Calculated properties

r2SCAN predicts that an O vacancy defect near the interface of an amorphous SiO2 film with a β-Ga2O3(-201) substrate (5.1 Å into the amorphous SiO2 from interface 1, total charge 0, reaction: Si-Si + HF → Si-F + H-Si) (remark: one path at one site in one model; an end point may not be fully relaxed; only H's modes are counted; not checked against measurements) has a vibrational zero-point term in the forward activation barrier for ¹H of -0.151 eV, a ZPE correction to E_a,fwd with D in place of H of -0.107 eV, a ΔE_ZPE,rev (H) of -0.125 eV, a zero-point energy correction to the reverse barrier for deuterium of -0.088 eV, a ΔE_ZPE (reaction, H) of -0.026 eV and a ZPE correction to ΔE_rxn with D in place of H of -0.018 eV.